Simulation summary

compound & space group & system & functional & remark & result \\
\hline
baddeleyite-type HfO$_{2}$ & - & H$_\text{i}$–Zr$_\text{Hf}$ center, total spin moment of 1 μB in the 0 charge state and 0 μB in the -1 charge state, with a metastable structure in the 0 charge state & DD-r²SCAN & one charge is never the lowest (negative U); the host also self-traps holes; such values missed their lab check & classical (Franck-Condon) emission energy for radiative hole capture at charge -1 1.38 eV; vertical valence-band-to-defect transition energy, initial charge 0 5.23 eV \\
α-quartz SiO$_{2}$ & No. 154 & V$_\text{O}$–Sn$_\text{Si}$ center, overall spin moment 1 μB when the defect charge is +1, 0 μB when it is 0 & HSE06 & one charge is never the lowest (negative U); such energies were too low in their lab check & E$_{em}$ for electron capture at q = +1 (vertical, if radiative) 3.57 eV; vertical valence-band-to-defect transition energy, initial charge +1 4.25 eV \\
zinc-blende Si$_{0.5}$Ge$_{0.5}$ & - & V$_\text{Si}$–B$_\text{Ge}$ center, ordered alloy, total magnetic moment 1 μB for q = 0 and 2 μB for q = -1 & r2SCAN & the spin is unsure; such energies were too low in their lab check & E$_{em}$ for electron capture at q = 0 (vertical, if radiative) 0.43 eV; E$_{opt}$ (vertical), electron photoionization to the conduction band from charge -1 0.57 eV; classical (Franck-Condon) emission energy for radiative hole capture at charge -1 0.21 eV; vertical valence-band-to-defect transition energy, initial charge 0 0.34 eV \\
Ge-I & - & Co$_\text{Ge}$, overall spin moment 1 μB when the defect charge is 0, 2 μB when it is -1 & HISS & may be a broken-symmetry spin state; depends on the cell's size; such values missed their lab check & E$_{em}$ for electron capture at q = 0 (vertical, if radiative) 0.84 eV; E$_{opt}$ (vertical), electron photoionization to the conduction band from charge -1 0.93 eV; classical (Franck-Condon) emission energy for radiative hole capture at charge -1 0.13 eV; vertical valence-band-to-defect transition energy, initial charge 0 0.22 eV \\
monoclinic ZrO$_{2}$ & - & Ge$_\text{Zr}$, overall spin moment 1 μB when the defect charge is +1, 0 μB when it is 0 & HSE06 & such energies were too low in their lab check & E$_{em}$ for electron capture at q = +1 (vertical, if radiative) 3.44 eV \\
β-Si$_{3}$N$_{4}$ & - & Se$_\text{N}$, 3-fold Si-coordinated N site, mean distance 1.74 Å, total magnetic moment 1 μB for q = -2 and 0 μB for q = -3 & DD-r²SCAN & it has rearranged away from the named sites; one charge is never the lowest (negative U); such values missed their lab check & E$_{em}$ for electron capture at q = -2 (vertical, if radiative) 0.70 eV; E$_{opt}$ (vertical), electron photoionization to the conduction band from charge -3 3.31 eV; classical (Franck-Condon) emission energy for radiative hole capture at charge -3 3.64 eV; vertical valence-band-to-defect transition energy, initial charge -2 6.25 eV \\
C & No. 227 & Fe$_\text{C}$, overall spin moment 0 μB when the defect charge is 0, 1 μB when it is -1 & r2SCAN & such energies were too low in their lab check & E$_{em}$ for electron capture at q = 0 (vertical, if radiative) 0.54 eV; E$_{opt}$ (vertical), electron photoionization to the conduction band from charge -1 0.97 eV; classical (Franck-Condon) emission energy for radiative hole capture at charge -1 3.39 eV; vertical valence-band-to-defect transition energy, initial charge 0 3.82 eV \\
Si-I & - & Na$_\text{i}$–Pt$_\text{Si}$ center, overall spin moment 1 μB when the defect charge is +2, 0 μB when it is +1 & r2SCAN & the spin is unsure; the pair isn't bound at some charges; one charge would lose its carrier to a band; such energies were too low in their lab check & E$_{em}$ for electron capture at q = +2 (vertical, if radiative) 0.75 eV \\